[PBEsol] Ti at the (213̄1) twin boundary in hcp Ru, one solute atom per 0.93 nm² (remark: the same calculation in r2SCAN missed its lab check): E_seg,min (from a bulk Ru substitutional site, negative if bound) = -0.53 eV